Computed values

- wolframite-type gallium tantalate: DFT-r2SCAN shortest distance from Ga to its first shell of neighbours 1.952 Å, longest distance from Ga to its first shell of neighbours 2.042 Å
- MgGaAlSeSTe2 (space group P1): DFT-r2SCAN (remark: doubtful: two programs disagree under PBEsol) shortest distance from Ga to its first shell of neighbours 2.322 Å
- InAl3Ga3P4Sb3 (space group Cm): DFT-HSE06 shortest distance from Ga to its first shell of neighbours 2.375 Å, longest distance from Ga to its first shell of neighbours 2.654 Å